Computed values

rev-vdW-DF2 predicts that W(CH<sub>3</sub>) on W(110) has a shortest bond between an W atom of the adsorbate and an W atom of the surface of 2.51 Å, an internal W-C bond length of the adsorbate of 2.13 Å and a longest C-H bond length in the adsorbate of 1.11 Å.

transition-state theory on rev-vdW-DF2//r²SCAN+rVV10 gives the reaction C2H3O2* + H2O → AcOH + OH* at a full inhibitor layer of acetic acid (bound by AcOH + OH* → C2H3O2* + H2O; 3.4 per nm²) on amorphous SiO<sub>2</sub> with 4.1 OH/nm² (cell footprint 1.45 nm², gas pressure set to 10 Pa) (remark: r2SCAN+rVV10 missed its lab check on layers' densities and losses; one patch of a glass that a learned potential made; the saddle covers only part of the step; the slab has a lower form) an activation energy for reaction out of the adsorbed state from the Arrhenius equation at 250 °C of 0.44 eV, a log10 of the surface reaction rate constant relative to the adsorbed state, k in s⁻¹, T = 250 °C of 7.4, a log10 of the backward rate constant (s⁻¹) at 250 °C of 7.4 and a log10 of the reactive sticking coefficient at 250 °C of -4.4.

LAK on r²SCAN geometries predicts that an O atom (bonded to 1 Ga and 3 Zn; 3.37 Å from the defect) at interstitial H (charge +1; as a hydroxyl; nearest metals Ga at 2.4 Å, Ga at 2.5 Å, Zn at 2.8 Å, Zn at 2.9 Å and Zn at 3.3 Å) in a-GaZnO (Ga:Zn = 2:1) (remark: such values missed their lab check; a learned potential made the glass; includes a lasting rearrangement of the glass) has a ¹⁷O QCC (C_Q) of 2.43 MHz.

LC-ωPBE-D3(BJ)/SMD//B3LYP-D4 predicts that the aqueous cleavage of the Si-Si bond of SiH2(SiH3)-SiH3 (a cluster model of silicon) by HO2⁻ (keeping its O-O bond) (3 further explicit waters, etchant at 1 mol/L, associative path) (remark: this method missed its lab check; the change with temperature is unreliable; rough, as its top isn't a saddle) has a common logarithm of the transition-state theory (TST) rate per bond per second in 1 molar etchant at 80 °C of -0.9.

rev-vdW-DF2 predicts that CHC(CF<sub>3</sub>)O on Rh(211) has a minimum adsorbate–surface C–Rh distance of 2.01 Å, a minimum adsorbate–surface O–Rh distance of 2.00 Å, an internal C-H bond length of the adsorbate of 1.10 Å, a largest C-C bond length inside the adsorbate of 1.54 Å, an internal C-O bond length of the adsorbate of 1.32 Å and a longest C-F bond length in the adsorbate of 1.36 Å.

CCSD(T)//ωB97X-D3(BJ) predicts that the gas-phase dissociative ionization e⁻ + C2F5CN → C2F5⁺ + CN + 2 e⁻ (parent molecule: pentafluoropropionitrile) has a 0 K thermochemical threshold energy of 13.99 eV.

r²SCAN+rVV10 gives orthorhombic antipolar Hf<sub>0.5</sub>Zr<sub>0.5</sub>O<sub>2</sub> (space group No. 61, Pbca) containing silicon on 3.12% of its cation sites (no applied stress, one SQS realization with cell contents Zr<sub>16</sub>Hf<sub>15</sub>SiO<sub>64</sub>) an average AIM (Bader) charge of Si of 3.27 e, an average AIM (Bader) charge of Hf of 2.73 e, an average AIM (Bader) charge of Zr of 2.69 e and an average AIM (Bader) charge of O of -1.36 e.

r2SCAN meta-GGA predicts that an O atom (bonded to 2 Ga and 1 Zn at 1.85 to 2.04 Å) in non-crystalline In–Ga–Zn oxide with [In]:[Ga]:[Zn] = 1:4:1 (undefected host, quenched structure no. 1) (remark: such values missed their lab check; a learned potential made the glass) has a ¹⁷O QCC (C_Q) of 4.93 MHz and a quadrupole asymmetry parameter η of 0.38.

HSE06 hybrid DFT predicts that sodium substituting for titanium (NaTi) in tetragonal barium titanium oxide (remark: the perfect host is probably unstable at 0 K; a charge may not be stable; the host's gap is unsure) has a (0/+1) donor level above the valence band of 0.05 eV and a donor ionization energy (0/+1) of 3.32 eV.

HSE06 on r²SCAN geometries gives an In atom (bonded to 5 O and 1 H; to 5 O without the defect; 2.29 Å from the defect) at an O vacancy holding one H (charge +1; as H on metal; the missing O was bonded to 4 In; nearest metals In at 2.0 Å, In at 2.3 Å, In at 2.4 Å, In at 2.4 Å and In at 3.4 Å) in non-crystalline In–Ga–Zn oxide with [In]:[Ga]:[Zn] = 3:1:2 (remark: such values missed their lab check, which had only other elements; a learned potential made the glass; the structure isn't a minimum in HSE06; includes a lasting rearrangement of the glass) a C_Q (e²qQ/h) of ¹¹⁵In of -180 MHz.

r²SCAN-D4//ωB97X-D3(BJ) gives the gas-phase dissociation Si(vinyl)Cl3 → Si(vinyl)Cl2 + Cl (remark: not checked against measurements) a bond cleavage energy at 0 K of 4.60 eV.

r²SCAN+rVV10//rev-vdW-DF2 gives the reaction Al(N(CH3)2)2(dmap)* → Al(N(CH3)2)2* + dmap* on Al/Ni-terminated NiAl(110) (dmap: 1-dimethylamino-2-propoxide) (remark: this method puts whole depositions too far uphill) a surface reaction energy ΔE, each adsorbate in its own cell of 0.39 eV.

r²SCAN+rVV10 gives InMe3 adsorbed on amorphous Si3N4 with 4.3 NH2 and 4.3 NH per nm² (0.86 intact molecules per nm²) (remark: one small patch, and a learned potential made the glass; the surface is metastable, as it has a lower form; at best metastable, as a reacted form is lower in r2SCAN+rVV10) a shortest In-N bond length between adsorbate and surface of 2.38 Å and a largest change in In–C bond distance upon adsorption of 0.032 Å.

r2SCAN meta-GGA gives a perfect crystal of fcc Cu (tension normal to (111) at 0 K, lateral lattice fixed, no shear, smallest cell so no slip is possible, tensile stress positive) a tensile stress at 18% strain of 24.2 GPa, a tensile stress at 21% strain of 24.8 GPa, a tensile stress at 21.75% strain of 24.8 GPa, a tensile stress at 22.5% strain of 24.8 GPa, a tensile stress at 24% strain of 24.6 GPa and a tensile stress at 27% strain of 23.8 GPa.

r²SCAN + Boltzmann transport with a constant mean free path predicts that Re<sub>2</sub>C (P6<sub>3</sub>/mmc) (r²SCAN geometry) (remark: this method missed its lab check; the bands' parts of the mean Hall coefficient nearly cancel, so unequal scattering could change even its sign; so anisotropic that a polycrystal's value can lie far from the mean) has an apparent carrier concentration from the magnitude of the mean Hall coefficient at 295 K of 22.7 ×10²² cm⁻³ and a Hall mobility per nanometre of carrier mean free path (T = 295 K) of 0.250 cm²/Vs.

r2SCAN meta-GGA gives ruthenium substituted for silicon at the (110) twin boundary in MnP-structured NiSi (substitutional at the most open Si site, one solute per 0.68 nm²) (remark: not checked against measurements) an energy of the segregated solute minus that of the solute on a substitutional site in bulk NiSi of -0.50 eV.

HSE06 (partly with r²SCAN force constants) + T-matrix and Boltzmann transport predicts that chromium substituting for boron (CrB) in zinc-blende boron phosphide (charge state 0, 3 unpaired spins, defect concentration 1e20 cm⁻³) (remark: the same calculation in r2SCAN missed its lab check; leaves out scattering by the defect's spin or reorientation; rough, as its electronic state depends on the k-points; rough, as an atom is too loosely held to be harmonic) has a lattice thermal conductivity at 300 K with a boundary scattering length of 20 nm of 24.8 W m-1 K-1, a lattice thermal conductivity at 300 K with a boundary scattering length of 100 nm of 49.9 W m-1 K-1 and a lattice thermal conductivity at 300 K with a boundary scattering length of 1000 nm of 72.5 W m-1 K-1.

PBE0-D3(BJ)//ωB97X-D3(BJ) predicts that MoH<sub>2</sub>F<sub>3</sub> → MoHF<sub>3</sub> + H (gas phase) (remark: not checked against measurements) has a bond cleavage energy at 0 K of 1.67 eV.

r²SCAN with half a core hole predicts that an O atom (neighbours Zn at 2.05 Å (which has 4 O), In at 2.17 Å (5 O), In at 2.19 Å (3 O), In at 2.30 Å (6 O); 2.94 Å from the defect) at an O vacancy (charge 0; the missing O was bonded to 2 In and 1 Zn; nearest metals In at 1.8 Å, Zn at 2.2 Å, In at 2.5 Å, Ga at 3.3 Å and In at 3.6 Å) in low-density amorphous InGaZnO<sub>4</sub> (4.75 g/cm³) (1 eV smearing, energy calibration from the experimental ZnO peak position) (remark: such values missed their lab check; a learned potential made the glass; includes a lasting rearrangement of the glass) has an oxygen K-edge XAS onset (0.25 Mb cross-section threshold) of 530.81 eV, an O K-edge XAS centroid (528–548 eV) of 538.13 eV, an energy position of peak 1 of 4 in the O K-edge X-ray absorption near-edge structure of 533.5 eV, an absorption peak position E<sub>peak</sub> at the O K edge (peak 2 of 4) of 535.5 eV, an energy of the 3rd of 4 peaks in the O K-edge XAS spectrum of 538.6 eV and a 4th peak energy in O K-XANES (of 4 peaks) of 540.9 eV.

r²SCAN+rVV10 predicts that a vacuum-separated HfO<sub>2</sub> (100) slab containing 6 cation planes and constructed from the non-centrosymmetric orthorhombic structure (space group Pca2_1) (polar axis [001], bare (1×2) slab, 2 Al on Hf sites and 1 oxygen vacancy per 51 Å², dopants in the 2nd cation layer) (remark: not checked against measurements; the doped film is only metastable; the k-mesh can miss a band edge) has an ionisation energy I for the face near the dopant sites of 7.58 eV, an ionisation potential of the surface furthest from the dopants of 7.65 eV, a surface electron affinity on the side of the slab closer to the dopants of 3.45 eV, a surface electron affinity on the side of the slab furthest from the dopant atoms of 3.52 eV and a calculated band gap (counting any surface states) of 4.13 eV.

r²SCAN+rVV10 predicts that V_Se–C_Se vacancy–substitution complex, coplanar, in isolated monolayer 2H-WSe<sub>2</sub> (remark: not checked against measurements) has a formation energy when neutral (from graphite and solid Se) of 6.03 eV.

HSE06 on r²SCAN geometries gives an O atom (bonded to 2 In and 1 Ga at 1.81 to 2.13 Å) in a-InGaO (In:Ga = 2:1) (undefected host, quenched structure no. 1) (remark: such values missed their lab check; a learned potential made the glass) a ¹⁷O QCC (C_Q) of 6.23 MHz.

ωB97M-V//ωB97X-D3(BJ) gives gaseous Al(NEtMe) (name: (ethylmethylamido)aluminium) (remark: not checked against measurements) an adiabatic IP of 7.62 eV.

ωB97X-D3(BJ) gives gaseous YF⁻ (doublet, anion of: yttrium monofluoride) (remark: more diffuse functions might bind the anion more) an internuclear separation R(Y–F) of 1.992 Å.

r²SCAN+rVV10 gives P substituting for Al at the coincidence interface of Al-terminated θ-CuAl2(001) with two sheets of graphene (substituting on the most compressed Al site, one solute atom per 1.08 nm², matched at 3:20 surface cells, rotated by 15°, graphene strained by 3.5% and -0.4%) (remark: not checked against measurements; an idealized interface, with no sites tried inside the graphene) an energy of the segregated solute minus that of the solute on a substitutional site in bulk CuAl<sub>2</sub> of 0.26 eV.

PBE0-D3(BJ)/SMD//B3LYP-D4 predicts that SiF<sub>3</sub>–CH<sub>3</sub> + F⁻(aq) (Si–C cleavage, low-k OSG cluster model) (2 additional explicit H₂O, etchant at 1 mol L⁻¹, associative reaction path) (remark: this method missed its lab check) has a Gibbs free energy of association of the separated reactants into the reactant complex at 25 °C of 36.2 kJ mol⁻¹, a ΔG(separated reactants → intermediate adduct) at 25 °C of -14.4 kJ mol⁻¹, a Gibbs energy of the second transition state relative to the separated reactants (Si-O forms, Si-C breaks and H transfer, 25 °C) of 111.3 kJ/mol and a Gibbs free energy of the product complex relative to the separated reactants at 25 °C of -109.8 kJ mol⁻¹.

r2SCAN meta-GGA predicts that a Ga atom (with a share of the trapped electrons; neighbours O at 1.87, 1.90 and 1.92 Å; nearest metal Ga at 2.47 Å; 3.35 Å from the defect) at interstitial H (charge -1; as a hydroxyl; nearest metals Ga at 2.4 Å, Ga at 2.4 Å, Zn at 2.9 Å, Ga at 2.9 Å and Ga at 3.3 Å) in amorphous Ga-Zn oxide (Ga:Zn = 5:1) (remark: not checked against measurements; a learned potential made the glass; metals trap two of the electrons, and in HSE06 such forms are almost never as stable as charge +1; without the cell's charged background, about 0.2 eV higher per unit of positive charge; with the core hole its sign may differ) has an initial-state Ga 1s core-level shift (CLS) from the mean Ga binding energy in the defect-free film of -0.05 eV and a Ga 1s binding energy shift in the initial-state approximation, relative to the same atom without the defect of -0.20 eV.

r²SCAN+rVV10 gives Mg/Ge co-substituted wurtzite GaN with cation-site fractions of 12.5% Mg and 12.5% Ge (no applied stress, one SQS realization with cell contents Ga<sub>36</sub>Mg<sub>6</sub>Ge<sub>6</sub>N<sub>48</sub>) an effective number of nearest neighbors of N of 3.9 and an average bond length of N of 1.942 Å.

r²SCAN+rVV10 gives the reaction NH3(g) → NH2* + H* (dissociative adsorption) at two neighbouring top atoms (bare Si and bare Si) on otherwise H-terminated 4H-SiC(0001) (periodic surface cell, 0.98 nm²) a d(N–Si) at the TS (bond formed) of 1.84 Å, a d(H–Si) at the TS (bond formed) of 1.98 Å, a d(N–H) at the TS (bond cleaved) of 1.26 Å and a lower limit of the transition-state imaginary frequency of 1005 cm⁻¹.

a collision-limit estimate on CCSD(T)//PBE0-D3(BJ) predicts that the gas-phase reaction ZrF2Cl2 → ZrFCl2 + F (remark: not checked against measurements) has an upper limit of log10 k∞ (k∞ in s⁻¹) at 200 °C of -52.7, an upper limit of log10 k∞ (k∞ in s⁻¹) at 300 °C of -40.5 and an upper limit of log10 k∞ (k∞ in s⁻¹) at 400 °C of -32.0.

rev-vdW-DF2//r²SCAN+rVV10 gives AlN(10-10), with one OH on each top Al and one H on each top N, after adsorbing 2.2 HF per nm² (0.93 nm^2 surface supercell) (remark: a rebuilt layer, which a real surface needn't reach; the starting surface has a lower form) a ΔV<sub>vac</sub> relative to the unmodified surface, referenced to the bulk-like potential in the slab interior of -0.83 eV.

HSE06 hybrid DFT predicts that tetragonal (P42/nmc) Hf0.5Zr0.5O2 with In on 6.25% of the cation sites and Ta on 6.25% of the cation sites (stress-free, one quasi-random Hf14Zr14In2Ta2O64 cell) (remark: the same calculation in r2SCAN+rVV10 missed its lab check) has a mean strain-clamped static permittivity, electronic plus ionic of 67.5, a smallest principal static relative permittivity, strain-clamped of 18.1, an intermediate principal value of the clamped static dielectric tensor of 82.2 and a largest principal static ε<sub>r</sub> at constant strain of 102.1.